When K2Li2HfTe4 in C2/m is calculated with r2SCAN meta-GGA, the E_form is -1.19 eV atom⁻¹. When Ag2HgI4 in I-4 is calculated with r²SCAN+D4, the electron density-of-states effective mass is 0.28 m₀, the smallest splitting between the lowest and next conduction bands near the conduction band minimum is 2.15 eV, the electron effective mass in the lightest direction is 0.29 m₀, the electron effective mass in the heaviest direction is 0.31 m₀, the energy separation to the next conduction band at the CBM is 2.27 eV and the hole density-of-states effective mass is 1.91 m₀. We ran r2SCAN meta-GGA on AcHfO₃ in Pm-3m and found that its energy width ΔE of the transparent range above the lowest plasmon resonance is 0.31 eV, its photon-energy span of the hyperbolic band is 0.00 eV, its C* value in CIELAB colour space is 95, its lightness in CIE L*a*b* colour space is 85, its a* (CIE 1976 L*a*b*) is 4 and its b* is 95. We ran DFT (PBEsol) on Li₄ZnGaAl₂ in P-4m2 and found that its phonon-limited resistivity along the most conductive direction at room temperature is 7.48 μΩ cm, its ratio of the largest to the smallest principal resistivity is 1.05, its phonon-limited electrical resistivity at 77 K from the Ziman formula is 0.81 μΩ cm, its temperature coefficient of resistivity (TCR) due to electron-phonon scattering at room temperature is 0.40 % per K, its electron momentum relaxation time at room temperature (Drude model) is 20.7 fs and its DFT-PBEsol intraband plasma frequency is 5.58 eV. When Mg₂GeO₄ in Imma (temperature: 300, bands: hse06, carriers: electrons, doping: 19) is calculated with derived from HSE06 and from r²SCAN's bands fitted to HSE06's (with spin-orbit coupling), the theoretical energy gap including spin-orbit interaction is 4.97 eV. As measured, Mg2GeO4 (spinel, Fd-3m) has an optical gap of 5.1 eV (film, spectroscopic ellipsometry). When SrMgAsF in P4/nmm is calculated with r2SCAN meta-GGA, the theoretical density is 4.11 g cm⁻³, the decomposition energy (negative if stable) is 19 meV per atom and the atomisation energy per atom is 4.11 eV atom⁻¹. We ran r2SCAN meta-GGA on K₄PdH₄Te in I4/mmm and found that its V/N is 26.2 Å^3/atom. We ran HSE06 hybrid DFT on YbMg₂Sb₂ in P-3m1 and found that its theoretical lowest direct bandgap is 1.78 eV. We ran rev-vdW-DF2 on YThS₄Br in Pmm2 and found that its V/N is 28.4 Å^3/atom. We ran r2SCAN meta-GGA on CaNi₃Ga₂ in P6/mmm and found that its V/N is 14.8 Å^3/atom. When Ba₄Te₃ in I-43d is calculated with r²SCAN+rVV10, the V/N is 39.5 Å^3/atom. When Na₃SbF₂ in P-3m1 is calculated with r2SCAN meta-GGA, the net spin moment is 0.00 μB/atom. We ran linear response in PBEsol on RaBaPt in R3m and found that its dimensionless e-ph coupling constant is 0.13. We ran r²SCAN, for the best-conducting or the mean polarisation on TiNbCCl₂ in P3m1 (wavelength: 633, thickness: 10) and found that its energy of the lowest-lying plasmon mode for the most conducting or the mean polarization is 22.76 eV. When chalcopyrite BeCN₂ is calculated with r2SCAN meta-GGA, the electronic part of the relative permittivity (εel) is 4.60, the lowest optical phonon frequency at Γ is 628 cm-1, the maximum phonon frequency ω_max at Γ (with NAC) is 1252 cm-1 and the mean wavenumber of the polar vibrational modes is 935 cm-1. We ran r2SCAN meta-GGA on Sc₂PtGa₃ in P3m1 and found that its V/N is 17.9 Å^3/atom. We ran r²SCAN+rVV10 on Ba₂CdTe in Fm-3m and found that its smallest principal plasma frequency ħω_p is 3.68 eV, its total solar absorptance of a smooth, flat surface is 51 % and its plasmonic quality factor −ε1/ε2 at 800 nm is 0.76. We ran r2SCAN meta-GGA on Li₂PdCuH in P4/mmm and found that its V/N is 10.8 Å^3/atom. We ran r²SCAN+rVV10 on CsAuI2Br in I4/mmm and found that its electron effective mass m* is 0.19 m₀. When Ag₂Te in C2/c (spin-restricted) is calculated with HSE06 hybrid DFT, the theoretical lowest direct bandgap is 1.39 eV and the theoretical density is 5.89 g cm⁻³. As measured, Ag2Te (hessite, P21/c) has a density of 8.5 g/cm³. We ran an optimally tuned hybrid (PBE-based) on BiTaO₄ in C2/c and found that its tuned fraction of short-range exact exchange is 21.6 % and its spread of the Wannier function used for tuning is 1.06 Å². When Cu3Au-type PdCu₃ is calculated with r2SCAN meta-GGA, the E_form is -0.10 eV atom⁻¹. When Pb2GaNbO6 in Cm is calculated with r2SCAN meta-GGA, the E_form is -2.04 eV atom⁻¹. We ran HSE06 hybrid DFT on GeO₂ in Pna2₁ and found that its theoretical lowest direct bandgap is 5.80 eV. As measured, GeO2 (rutile, P42/mnm) has a band gap of 4.68 eV.